r2SCAN meta-GGA predicts that CsTlH₂F₄ (#97) has a H–F nearest-neighbor distance of 1.14 Å, a Cs–F nearest-neighbor distance of 2.99 Å and a Tl–F nearest-neighbor distance of 2.99 Å.
r2SCAN+rVV10 gives C₁₅H₁₉N (#2) a C–H nearest-neighbor distance of 1.08 Å, a nearest-neighbour spacing d(C–C) of 1.33 Å and a C–N nearest-neighbor distance of 1.46 Å.
r2SCAN meta-GGA gives Al₃CoHf₃Ge₂ (#189) a Co–Al nearest-neighbor distance of 2.48 Å, a Hf–Co nearest-neighbor distance of 2.60 Å and an Al–Ge nearest-neighbor distance of 2.61 Å.
r2SCAN+rVV10 gives Ag₂BaSiSe₃S (#8) a Si–S nearest-neighbor distance of 2.12 Å, a Si–Se nearest-neighbor distance of 2.27 Å, an Ag–S nearest-neighbor distance of 2.60 Å and a Ba–S nearest-neighbor distance of 3.31 Å.
r2SCAN+rVV10 predicts that Ta₃Te₄S₂ (#12) has a Ta–S nearest-neighbor distance of 2.40 Å and a Ta–Te nearest-neighbor distance of 2.69 Å.
r2SCAN+rVV10 predicts that In₃Sc₂ErSe₆ (#12) has a Sc–Se nearest-neighbor distance of 2.72 Å, an Er–Se nearest-neighbor distance of 2.80 Å and an In–Se nearest-neighbor distance of 3.18 Å.
r2SCAN meta-GGA predicts that Zr₃Sc (#59) has a Sc–Zr nearest-neighbor distance of 3.17 Å and a nearest-neighbour spacing d(Zr–Zr) of 3.17 Å.
r2SCAN+U gives Pu₂InBr₆ (#162) a Pu–Br nearest-neighbor distance of 2.96 Å and an In–Br nearest-neighbor distance of 3.32 Å.
r2SCAN meta-GGA gives VRuBaO₆ (#149) a V–O nearest-neighbor distance of 1.88 Å, a Ru–O nearest-neighbor distance of 1.94 Å and a Ba–O nearest-neighbor distance of 2.68 Å.
r2SCAN meta-GGA predicts that Ba4Au9Al13 (P-6m2) has an Au–Al nearest-neighbor distance of 2.57 Å and a Ba–Au nearest-neighbor distance of 3.33 Å.
r2SCAN+rVV10 predicts that ErCsS₂ (#194) has an Er–S nearest-neighbor distance of 2.74 Å and a Cs–S nearest-neighbor distance of 3.44 Å.
r2SCAN+rVV10 gives C₄H₆N₈O₄ (#43) a H–N nearest-neighbor distance of 1.02 Å, a C–H nearest-neighbor distance of 1.09 Å, an O–N nearest-neighbor distance of 1.24 Å, a nearest-neighbour spacing d(N–N) of 1.33 Å and a C–N nearest-neighbor distance of 1.34 Å.
r2SCAN meta-GGA predicts that K₃Cr(O₂)₄ (potassium peroxychromate) (#121) has a nearest-neighbour spacing d(O–O) of 1.43 Å, a Cr–O nearest-neighbor distance of 1.87 Å and a K–O nearest-neighbor distance of 2.66 Å.
r2SCAN+U gives CrCaBaF₇ (#14) a Cr–F nearest-neighbor distance of 1.89 Å, a Ca–F nearest-neighbor distance of 2.19 Å and a Ba–F nearest-neighbor distance of 2.58 Å.
r2SCAN+rVV10 predicts that BaLa4Te5 (C2/m) has a La–Te nearest-neighbor distance of 3.21 Å and a Ba–Te nearest-neighbor distance of 3.36 Å.
r2SCAN meta-GGA predicts that LiSr2PtN2 (Pmmm) has a Pt–N nearest-neighbor distance of 1.90 Å, a Li–N nearest-neighbor distance of 2.01 Å and a Sr–N nearest-neighbor distance of 2.61 Å.